DFT results

| formula | space group | case | method | volume per atom [Å3/atom] |
|---|---|---|---|---|
| Ta2WMoS8 | Cm | +1.6% biaxial strain in the (001) plane | r2SCAN+D3(BJ) | 19.1 |